Calculated properties

Task: estimate the r²SCAN result for ZrMnOs (space group Imma, No. 74).
Answer: mean atomic volume 16 Å³ per atom